DFT results

## atomic N adlayer on the Sc/Si-terminated ScSi(010) surface (c < a < b), 1.16 nm² cell
rev-vdW-DF2 results
remark: the surface itself rearranges
eΦ at an adsorbate coverage of 14.6 per nm²: 3.63 eV
average Bader charge per adsorbate at a coverage of 14.6 nm⁻²: -2.08 e
eΦ at an adsorbate coverage of 15.5 per nm²: 3.26 eV
average Bader charge per adsorbate at a coverage of 15.5 nm⁻²: -2.07 e

## individual Sn atom on substrate-free graphene with an isolated C monovacancy, where it lands, in a periodic sheet of 71 atoms
r2SCAN+rVV10 results
E_vac − E_F on the atom's side: 4.48 eV

## an adlayer of SiH on Ru(0001), 1.02 nm² cell
rev-vdW-DF2 results
eΦ at an adsorbate coverage of 1.0 per nm²: 5.19 eV
average Bader charge per adsorbate at a coverage of 1.0 nm⁻²: 0.44 e
eΦ at an adsorbate coverage of 5.9 per nm²: 4.61 eV
average Bader charge per adsorbate at a coverage of 5.9 nm⁻²: 0.46 e
eΦ at an adsorbate coverage of 7.9 per nm²: 4.42 eV
average Bader charge per adsorbate at a coverage of 7.9 nm⁻²: 0.48 e

## MoP (space group P-6m2), free-standing 3.02 nm thick (0001) film, 19 atomic layers, both faces Mo-terminated
r2SCAN results
remark: this method missed its lab check on elements' work functions
electron work function: 4.12 eV